Compound	Symmetry	Case	Theory	Remark	Result
Co₂TeO₆	P4₂/mnm, #136	-	r2SCAN+U	-	density 6.57 g/cm³
Sr2GaCrO6	Fm-3m	element: O	r2SCAN+U	-	energy of a vacancy of O in a face 1.66 eV
Al₉O₁₂(AsO₄)	P2₁, #4	-	r2SCAN meta-GGA	-	density 3.66 g/cm³; cohesive energy 6.12 eV/atom
LiCa5V3O9	Cm	-	HSE06 hybrid DFT	-	formation energy -2.73 eV per atom
SrDy₂Al₂O₇ (001)	I4/mmm, #139	-	r2SCAN meta-GGA	4f levels left out	semilocal electron affinity 0.59 eV; semilocal ionisation energy 5.13 eV
MnAu5In	Cm	-	r2SCAN meta-GGA	-	largest atomic moment 4.26 μB; magnetisation 0.41 T; size of the spin polarisation at Fermi level 5 %; lead of parallel spins over the best other order 9 meV per magnetic atom
PbSiC₂	P3m1, #156	-	HSE06 hybrid DFT	-	computed least direct gap 1.50 eV
NdCuZn	Pnma, #62	-	r2SCAN meta-GGA	-	shear modulus 17 GPa; Young's modulus 47 GPa
ordered Ba₀.₅Ca₀.₅Pd₂Si₂	P4/mmm, #123	-	r2SCAN meta-GGA	-	bulk modulus 67 GPa
Li₂U₃V₂O₁₅	I4₁/amd, #141	-	HSE06 hybrid DFT	-	computed least direct gap 4.32 eV
Sc9Bi5O5	P-1	-	r2SCAN+rVV10	-	magnetic moment 0.00 μB per atom
Cd15AlGe15BiAs32	P1	-	HSEsol	-	computed band gap 0.00 eV
Ca₂PbSnSi₂O₁₀	P1̄, #2	-	B3LYP	-	magnetic moment 0.00 μB per atom
Y2Fe9Al8	R-3m	(0001) surface	RPBE	-	adsorption energy of whole N2 in RPBE -1.03 eV
BiAuSe2	P2/m	(10-2) surface	r2SCAN+rVV10	perhaps lowered by a distortion	surface energy 0.29 J/m²
Rb₃Zr₂I₆Br	C2/c, #15	-	HSE06 hybrid DFT	-	computed band gap 1.01 eV
Ni(BF₄)F	C2/c, #15	ion: F, by: vacancy, directions: 3	r2SCAN+U (on a learned potential's structures, which DFT didn't relax again where its forces were small, with any size correction from that potential's own relaxations)	-	migration barrier for F by vacancies in all three directions 0.63 eV
In3AlAs4	P-43m	-	r2SCAN+rVV10	-	density 5.23 g/cm³; energy above competing phases 8 meV/atom; cohesive energy 3.41 eV/atom
Lu2Hf2N3	R-3m	-	r2SCAN meta-GGA	-	formation energy -1.75 eV per atom
ZrAs2	I4/mcm	(100) surface	r2SCAN meta-GGA	-	surface energy 1.17 J/m²
Ti₉C₆Sb₂	C2/m, #12	-	r2SCAN meta-GGA	-	volume 13.6 Å³ per atom
KTaW₈Se₆S₁₂	P6₃/mmc, #194	-	r2SCAN+rVV10	-	volume 23.0 Å³ per atom
lutetium oxysulfide (Lu₂O₂S)	P3̄m1, #164	-	r2SCAN+rVV10	-	bulk modulus 141 GPa
V₂WO₈	Cmcm, #63	-	HSE06 hybrid DFT	-	computed least direct gap 2.43 eV; computed band gap with spin-orbit coupling 2.37 eV
RbBa₂Sr₂Ca₂H₅S₄	Ccce, #68	-	DD-RSH-CAM with spin-orbit coupling	-	computed band gap 4.20 eV
Cr₂Hf₂VReO₁₆ (001)	P1̄, #2	-	r2SCAN+rVV10	the crystal distorts in a learned potential	semilocal ionisation energy 8.59 eV; semilocal electron affinity 6.41 eV
Zn₉In(CN₂)₁₀	P1, #1	-	r2SCAN meta-GGA	-	volume 13.2 Å³ per atom
YFe₅As	P4/nmm, #129	-	r2SCAN meta-GGA	-	shear modulus 36 GPa; Young's modulus 97 GPa
copper monotelluride (CuTe)	P3m1, #156	-	r2SCAN+D4	-	bulk modulus 42 GPa
Ba₃Ca₂Ge₃ (010)	Cmcm, #63	-	r2SCAN meta-GGA	-	work function 2.47 eV
Ti4Sb2S11	P3	-	HSE06 hybrid DFT	-	computed least direct gap 0.21 eV; computed band gap with spin-orbit coupling 0.21 eV
AlSiCN (101̄0)	P3m1, #156	-	r2SCAN meta-GGA	may be polar	surface energy 2.79 J/m²